ωB97X-D3(BJ) gives gaseous W(PF3)⁺ (sextet, cation of: (trifluorophosphine)tungsten) a zero-point energy of 0.293 eV, a lowest harmonic wavenumber of 153 cm-1 and a highest harmonic wavenumber of 1008 cm-1. DFT-LDA gives P21/c HfO2 co-doped with 12.5% Gd and 6.25% Ti on the cation sublattice, charge-compensated by vacancies on 3.12% of O sites (stress-free, Hf26Gd4Ti2O62 SQS supercell, one configuration) (remark: not checked against measurements; the polar phase is strongly distorted) an energy relative to the polar Pca21 phase of -16.5 meV per formula unit. harmonic transition-state theory on rev-vdW-DF2 gives the reaction Pt(MeCp)(CH2)(CH3)2* → Pt(MeCp)(CH3)2* + CH2* on Pt(111) (remark: this method missed its lab check on barriers) a log10 of the forward rate constant in s⁻¹ (200 °C) of 10.6, a log10 of the forward rate constant in s⁻¹ (300 °C) of 11.0, a log10 of the forward rate constant in s⁻¹ (400 °C) of 11.3 and a log10 of the backward rate constant in s⁻¹ (300 °C, per site at unit coverages) of 6.4. LAK ΔSCF on r2SCAN geometries gives an In atom (with a share of the trapped electrons; neighbours O at 2.18, 2.21, 2.27, 2.29 and 2.33 Å; nearest metal In at 2.88 Å; 3.69 Å from the defect) at interstitial H (charge -1; as a hydroxyl; nearest metals Zn at 2.3 Å, Zn at 2.5 Å, In at 2.8 Å, In at 2.8 Å and Zn at 2.9 Å) in amorphous 3:1:2 indium-gallium-zinc oxide (remark: not checked against measurements; a learned potential made the glass; it may ionize in a larger cell; metals trap two of the electrons, and in HSE06 such forms are almost never as stable as charge +1; without the cell's charged background, about 0.2 eV higher per unit of positive charge) a core-level In 3d binding-energy shift (relative to its element's mean in the defect-free film) of -0.77 eV.